DFT results

1. Al(Me-amd)Cl adsorbed on Al/Co-terminated CoAl(110), Me-amd: N,N'-dimethylacetamidinate: rev-vdW-DF2 internal C-C bond length of the adsorbate 1.49 Å, Al–Cl bond length in the adsorbate 2.29 Å